Computed values

crystal; symmetry; case; theory; remark; local Arrhenius slope −kB ∂ln D/∂(1/T) at 300 °C for net-transport, non-tracer D of Mo within the basal plane [eV]; log10 of the mass-transport (not tracer) diffusion coefficient of Mo in cm²/s at 100 °C in the basal plane; log10 of the mass-transport (not tracer) diffusion coefficient of Mo in cm²/s at 300 °C in the basal plane; log10 of the mass-transport (not tracer) diffusion coefficient of Mo in cm²/s at 400 °C in the basal plane
MoSi2; I4/mmm; stoichiometric crystal; RPBE + transition-state theory with r2SCAN vibrations; "the same calculation in r2SCAN missed its lab check on diffusion in compounds; may not be converged with the cell's size; a lower path may exist"; 6.32; -84.2; -54.4; -46.2